Computed values

aqueous [Hf(C6H5O)(OH)5]²⁻, octahedral, singlet, ligand bound by 1 phenolic O; ligand, in any protonation state: phenolate
functional: ωB97M-V/SMD//B3LYP-D4 with no outer waters
q_IAO(Hf): 1.61 e
intrinsic atomic orbital charge on the phenolate ligand: -0.65 e
IAO charge per coordinated OH group (avg.): -0.59 e
q_IAO(most positive H): 0.375 e